[r2SCAN] amorphous In-Ga-O with In:Ga = 1:2, O atom (neighbours Ga at 1.92 Å (which has 6 O), In at 2.08 Å (6 O), In at 2.13 Å (5 O); 3.02 Å from the defect) at interstitial H (charge -1; as H on metal; nearest metals In at 1.8 Å, Ga at 2.1 Å, Ga at 3.1 Å, Ga at 3.4 Å and Ga at 3.7 Å) (remark: such values missed their lab check; a learned potential made the glass; usually not the lowest form at this charge): ¹⁷O NMR quadrupolar coupling parameter C_Q = 4.87 MHz, asymmetry parameter of the nuclear quadrupole interaction = 0.45
[scalar-relativistic r²SCAN] an isolated pair of neutral I and Bi atoms, lowest electronic state found: energy gap between the two lowest electronic configurations found at 0.7 Å = 0.01 eV, energy gap between the two lowest electronic configurations found at 0.8 Å = 0.26 eV, energy gap between the two lowest electronic configurations found at 0.9 Å = 0.05 eV, energy gap between the two lowest electronic configurations found at 1 Å = 0.88 eV, energy gap between the two lowest electronic configurations found at 1.1 Å = 0.96 eV, energy gap between the two lowest electronic configurations found at 1.2 Å = 0.98 eV
[r2SCAN] rhombohedral YOF (R-3m), C on F's site: distance between C and its nearest neighbor Y in the -3 charge state = 2.21 angstrom, distance of the C atom from the lattice site, charge -3 = 0.04 angstrom
[RPBE//r²SCAN+rVV10] HF-adsorbed bixbyite In₂O₃(111) (10.1 HF/nm², initially bare), removal of one surface atom as H2O(g), cell area 1.78 nm² (remark: not checked against measurements; a rebuilt layer, which a real surface needn't reach; an upper bound): ΔE_removal at the most favorable site found, with any ligands drawn from the surface = 0.55 eV